Computed values

* RbNpNbO6 [Imma]: r²SCAN+U net spin moment 0.00 μB per atom
* Ba2Rh3 [Fdd2]: r²SCAN net spin moment 0.09 μB per atom
* NaNp2F8 [C2/m]: r²SCAN+U net spin moment 0.64 μB per atom
* Rb3CaF6 [P-1]: r²SCAN net spin moment 0.10 μB per atom
* Ba5AgZn2 [I4/mcm]: r²SCAN net spin moment 0.03 μB per atom
* Mg5NiO6 [C2/m]: r²SCAN+U net spin moment 0.00 μB per atom
* NaEuMo2O8 [I-4]: r²SCAN net spin moment 0.50 μB per atom
* URh2Ge2 [I4/mmm]: r²SCAN net spin moment 0.00 μB per atom
* Ba3YTi2O9 [P-3m1]: r²SCAN net spin moment 0.07 μB per atom
* bastnäsite-(Ce) (Ce(CO3)F): r²SCAN+U net spin moment 0.17 μB per atom
* Cs4TcSiS6 [P1]: r²SCAN+rVV10 net spin moment 0.00 μB per atom
* K2CrSe3 [C2/c]: r²SCAN+rVV10 net spin moment 0.33 μB per atom
* Sc6CoNi5 [Cmmm]: r²SCAN net spin moment 0.00 μB per atom
* Nb6FePd [I4/mmm]: r²SCAN net spin moment 0.00 μB per atom
* Zr5Pd3 [Pmmm]: r²SCAN net spin moment 0.00 μB per atom
* SrMnRhGe2 [I-4m2]: r²SCAN net spin moment 0.00 μB per atom
* BaV2As2 [I4/mmm]: r²SCAN net spin moment 0.00 μB per atom
* InCrBr2Cl [P4/mmm]: r²SCAN+U+rVV10 net spin moment 0.80 μB per atom
* SrLaNi10 [Pmmm]: r²SCAN net spin moment 0.35 μB per atom
* Li3Pu2TiS6 [C2/m]: r²SCAN net spin moment 0.92 μB per atom
* ZrTi5Al3 [P63/mcm]: r²SCAN net spin moment 0.00 μB per atom
* InNpI6 [C2]: r²SCAN+rVV10 net spin moment 0.00 μB per atom
* RbPaIrO6 [Imma]: r²SCAN net spin moment 0.00 μB per atom
* NbMn2P12 [C2/c]: r²SCAN net spin moment 0.00 μB per atom